## Rb4GeS4 (space group No. 215)
PBEsol results
formation energy: -1.0 eV per atom